Simulation summary

Formula & Case & Functional & Remark & Result \\
\hline
HfO2 (polar orthorhombic, No. 29) doped with Gd and Ta on 6.25% and 6.25% of the cation sites respectively & fully relaxed, single Hf28Gd2Ta2O64 SQS & DFT-HSE06 & not checked against measurements; 4f levels left out & calculated E_gap (counting any defect levels) 5.4 eV \\
sphalerite-type GaN with Mg and Zr occupying 4.17% and 4.17% of the cation sublattice, respectively & fully relaxed, single Ga44Mg2Zr2N48 SQS & HSE06 on r2SCAN+rVV10 geometries & this method missed its lab check & calculated E_gap (counting any defect levels) 2.8 eV \\
titanium-doped tetragonal-phase Hf0.5Zr0.5O2 (P42/nmc), doping level 6.25% of cation sites & film constrained in plane to the (001) net of the polar phase, biaxially strained by -3%, own lowest-energy orientation, alloy modeled by one Hf15Zr15Ti2O64 SQS & DFT-PBEsol & not checked against measurements; the tetragonal cell is distorted, and is tetragonal only on average & calculated E_gap (counting any defect levels) 3.5 eV \\
tetragonal (P42/nmc) HfO2 with Ba on 6.25% of the cation sites and compensating vacancies on 3.12% of the O sites & stress-free, one quasi-random Hf30Ba2O62 cell & r2SCAN+rVV10 & not checked against measurements; the tetragonal cell is distorted, and is tetragonal only on average & calculated E_gap (counting any defect levels) 4.7 eV \\
(Sc, F) co-substituted perovskite SrTiO3 (1 Sc on Ti sites and 1 F on O sites per 8 formula units) & energetically most favorable arrangement found, stress-free monoclinic cell (Cm) & DD-PBE0 on r2SCAN+rVV10 geometries & not checked against measurements & calculated E_gap 3.5 eV \\
(100)-oriented TiO2/SnO2 superlattice in the rutile structure & periodic 5/1 stack of cation planes, vanishing stress tensor, sp. gr. P2/m & r2SCAN+rVV10 & not checked against measurements; the rutile cell can't hold a distortion that may lower it & calculated E_gap 2.2 eV \\
Al-doped rutile TiO2 with 2 Al replacing Ti and 1 O vacancy per 16 formula units & epitaxial (001) film at a biaxial strain of +2%, most stable of the arrangements tested, Cm phase & DD-PBE0 on r2SCAN+rVV10 geometries & not checked against measurements; the rutile cell can't hold a distortion that may lower it & calculated E_gap 3.4 eV \\
wurtzite-type Al0.67Sc0.33N containing O at 12.5% of anion sites and charge-balancing cation vacancies at 4.17% of cation sites & fully relaxed, single Al30Sc16N42O6 SQS & r2SCAN+rVV10 & the same calculation in HSE06 missed its lab check & calculated E_gap (counting any defect levels) 3.6 eV \\
monoclinic ZrO2, space group P21/c, with Ge substituted on 6.25% of the cation sublattice & film constrained in plane to the (001) net of the polar phase, biaxially strained by -1%, own lowest-energy orientation, alloy modeled by one Zr30Ge2O64 SQS & DFT-r2SCAN & not checked against measurements & calculated E_gap (counting any defect levels) 3.9 eV \\
wurtzite GaN co-doped with Sr (8.33% of cation sites) and Sn (8.33% of cation sites) & cell relaxed to zero stress, single Ga40Sr4Sn4N48 SQS, lowest-energy polarization inversion path found with no imposed uniformity, 48 f.u. & HSE06 on r2SCAN+rVV10 geometries & - & calculated E_gap (at the transition state) 2.0 eV \\
sphalerite-type AlN with Zn and Si occupying 8.33% and 8.33% of the cation sublattice, respectively & fully relaxed, single Al40Zn4Si4N48 SQS & HSE06 on r2SCAN+rVV10 geometries & this method missed its lab check & calculated E_gap (counting any defect levels) 3.4 eV \\
monoclinic (P21/c) ZrO2 with Ba on 6.25% of the cation sites and compensating vacancies on 3.12% of the O sites & clamped to the polar phase's (111) plane at 0% biaxial strain, in its own lowest orientation, one quasi-random Zr30Ba2O62 cell & DFT-PBEsol & not checked against measurements; the monoclinic phase is strongly distorted & calculated E_gap (counting any defect levels) 3.8 eV \\